{"compound": "Ba2ZnSi2O7", "space_group": "C2/c", "method": "HSE06", "unit-cell edge length a [Å]": 8.450, "b lattice parameter [Å]": 10.753, "c-axis lattice parameter [Å]": 8.466, "interaxial angle β [degrees]": 110.86}